Formula & Symmetry & Case & Method & Remark & Result \\
\hline
alpha-GaN & - & arsenic substituting for gallium (As(Ga)), q = +2, defect density 1×10²⁰ cm⁻³, without phonon-carrier scattering, orientational average & HSE06 (partly with r²SCAN force constants) + T-matrix and Boltzmann transport & the same calculation in r2SCAN missed its lab check on dopants that give free carriers; the defect's scattering is probably a little low & lattice thermal conductivity reduction at 300 K 26 %; defect-induced thermal resistivity at 300 K 1.4 m K/kW \\
4H-SiC & - & tantalum substituting for carbon (Ta(C)), 4H polytype, C k site, charge state +1, Ta relaxed off-site, free-carrier scattering neglected, defect concentration 1×10²⁰ cm⁻³, directionally averaged & PBEsol (partly with r²SCAN force constants) + T-matrix and Boltzmann transport & the same calculation in r2SCAN missed its lab check on dopants that give free carriers; the defect's scattering is probably a little low; from a small supercell, whose images affect the defect strongly & lattice thermal conductivity reduction at 300 K 78 %; defect-induced thermal resistivity at 300 K 8.2 m K/kW \\
alpha-Ga2O3 & R-3c & Mg on Ga's site, charge -1, no free-carrier scattering, 1e20 defects/cm³, averaged over directions & PBEsol (partly with r²SCAN force constants) + T-matrix and Boltzmann transport & the same calculation in r2SCAN missed its lab check on dopants that give free carriers; the defect's scattering is probably a little low & lattice thermal conductivity reduction at 300 K 3.2 %; defect-induced thermal resistivity at 300 K 2.2 m K/kW \\
m-HfO2 & - & sodium substituting for hafnium (Na(Hf)), q = -3, defect density 1×10²⁰ cm⁻³, without phonon-carrier scattering, orientational average & HSE06 (partly with r²SCAN force constants) + T-matrix and Boltzmann transport & the same calculation in r2SCAN missed its lab check on dopants that give free carriers; the defect's scattering is probably a little low; the host's anharmonic force constants fit less well than usual & lattice thermal conductivity reduction at 300 K 20 %; defect-induced thermal resistivity at 300 K 20 m K/kW \\
wurtzite AlN & - & hydrogen in an interstitial position (H(i)), q = +1, defect density 1×10²⁰ cm⁻³, without phonon-carrier scattering, orientational average & HSE06 (partly with r²SCAN force constants) + T-matrix and Boltzmann transport & the same calculation in r2SCAN missed its lab check on dopants that give free carriers; the defect's scattering is probably a little low; rough, as an atom is too loosely held to be harmonic & lattice thermal conductivity reduction at 300 K 61 %; defect-induced thermal resistivity at 300 K 4.6 m K/kW \\
Ga1 In1 O4 Zn1 & R3m & iron substituting for gallium (Fe(Ga)), ordered host, defect charge +1, spin moment 4 μB per defect, carrier scattering of phonons omitted, defect density 1E20/cm³, direction-averaged & PBEsol (partly with r²SCAN force constants) + T-matrix and Boltzmann transport & the same calculation in r2SCAN missed its lab check on dopants that give free carriers; the defect's scattering is probably a little low; leaves out scattering by the defect's spin or reorientation; the change in the bonds probably reaches beyond the atoms calculated; the real, disordered material conducts heat much less well; probably a little high, from the phonon mesh & lattice thermal conductivity reduction at 300 K 3.7 %; defect-induced thermal resistivity at 300 K 1.7 m K/kW \\
B1 MgO & - & vanadium substituting for magnesium, defect conc. 1E20/cm³, zero charge, 3 unpaired e⁻ & r²SCAN + T-matrix and Boltzmann transport & this method missed its lab check; leaves out scattering by the defect's spin or reorientation & lattice thermal conductivity reduction at 300 K 9.7 %; defect-induced thermal resistivity at 300 K 2.0 m K/kW \\
zinc blende BP & F-43m & magnesium in an interstitial position (Mg(i)), 1×10²⁰ cm⁻³ of defects in the +2 charge state, neglecting phonon-carrier scattering & r²SCAN + T-matrix and Boltzmann transport & this method missed its lab check on dopants that give free carriers & lattice thermal conductivity reduction at 300 K 49 %; defect-induced thermal resistivity at 300 K 2.0 m K/kW \\
C & Fd-3m & germanium on a lattice site (Ge(C)), neutral defects at 1e20 cm⁻³ & r²SCAN + T-matrix and Boltzmann transport & this method missed its lab check & lattice thermal conductivity reduction at 300 K 75 %; defect-induced thermal resistivity at 300 K 1.3 m K/kW \\
zinc blende InP & - & fluorine in an interstitial position (F(i)), 1×10²⁰ cm⁻³ of defects in the -1 charge state, neglecting phonon-carrier scattering & HSE06 (partly with r²SCAN force constants) + T-matrix and Boltzmann transport & the same calculation in r2SCAN missed its lab check on dopants that give free carriers; the defect's scattering is probably a little low & lattice thermal conductivity reduction at 300 K 45 %; defect-induced thermal resistivity at 300 K 12 m K/kW \\
cubic BAs & F-43m & Zn on B's site, charge -1, no free-carrier scattering, 1e20 defects/cm³ & HSE06 (partly with r²SCAN force constants) + T-matrix and Boltzmann transport & the same calculation in r2SCAN missed its lab check on dopants that give free carriers & lattice thermal conductivity reduction at 300 K 90 %; defect-induced thermal resistivity at 300 K 5.5 m K/kW \\
alpha-Al2O3 & - & platinum substituting for aluminum (Pt(Al)), q = +1, defect density 1×10²⁰ cm⁻³, without phonon-carrier scattering, orientational average & PBEsol (partly with r²SCAN force constants) + T-matrix and Boltzmann transport & the same calculation in r2SCAN missed its lab check on dopants that give free carriers; the defect's scattering is probably a little low & lattice thermal conductivity reduction at 300 K 34 %; defect-induced thermal resistivity at 300 K 14 m K/kW \\
bixbyite In2O3 & Ia-3 & Ti on In's site, C2-symmetric In site, charge +1, no free-carrier scattering, 1e20 defects/cm³ & r²SCAN + T-matrix and Boltzmann transport & this method missed its lab check on dopants that give free carriers; the defect's scattering is probably a little low & lattice thermal conductivity reduction at 300 K 5.9 %; defect-induced thermal resistivity at 300 K 4.7 m K/kW \\
zinc blende GaAs & - & boron substituting for arsenic (B(As)), 1×10²⁰ cm⁻³ of defects in the -2 charge state, neglecting phonon-carrier scattering & PBEsol (partly with r²SCAN force constants) + T-matrix and Boltzmann transport & the same calculation in r2SCAN missed its lab check on dopants that give free carriers; the defect's scattering is probably a little low & lattice thermal conductivity reduction at 300 K 23 %; defect-induced thermal resistivity at 300 K 8.4 m K/kW \\
cubic AlSb & - & zinc substituting for aluminum (Zn(Al)), 1×10²⁰ cm⁻³ of defects in the -1 charge state, neglecting phonon-carrier scattering & HSE06 (partly with r²SCAN force constants) + T-matrix and Boltzmann transport & the same calculation in r2SCAN missed its lab check on dopants that give free carriers; the defect's scattering is probably a little low & lattice thermal conductivity reduction at 300 K 39 %; defect-induced thermal resistivity at 300 K 9.4 m K/kW \\
diamond cubic Si & - & Si vacancy, 1×10²⁰ cm⁻³ of defects in the +2 charge state, neglecting phonon-carrier scattering & r²SCAN + T-matrix and Boltzmann transport & this method missed its lab check on dopants that give free carriers; the change in the bonds probably reaches beyond the atoms calculated; a lower structure may have been missed; this charge state may not be the stable one; rough, as an atom is too loosely held to be harmonic; sensitive to a small gap between the defect's levels & lattice thermal conductivity reduction at 300 K 69 %; defect-induced thermal resistivity at 300 K 14 m K/kW \\
zinc blende Ge0.5Si0.5 & - & zinc in an interstitial position (Zn(i)), ordered model, charge q = 0, n_def = 1×10²⁰ cm⁻³ & r²SCAN + T-matrix and Boltzmann transport & this method missed its lab check; the real, disordered material conducts heat much less well & lattice thermal conductivity reduction at 300 K 62 %; defect-induced thermal resistivity at 300 K 13 m K/kW \\
β-Si3N4 & - & sulfur substituting for nitrogen (S(N)), isotropic average, 1 × 10²⁰ cm⁻³ defects of charge +1 at the N(2c) site on the C3 axis, excluding scattering by free carriers & PBEsol (partly with r²SCAN force constants) + T-matrix and Boltzmann transport & the same calculation in r2SCAN missed its lab check on dopants that give free carriers; the defect's scattering is probably a little low; this method makes the pure crystal's conductivity far too high; a defect's relative effect may be much too large & lattice thermal conductivity reduction at 300 K 39 % \\
diamond-cubic Ge & Fd-3m & Sn on Ge's site, neutral, 1e20 defects/cm³ & PBEsol (partly with r²SCAN force constants) + T-matrix and Boltzmann transport & the same calculation in r2SCAN missed its lab check; the host's gap nearly or wholly closes in this functional & lattice thermal conductivity reduction at 300 K 18 %; defect-induced thermal resistivity at 300 K 4.5 m K/kW \\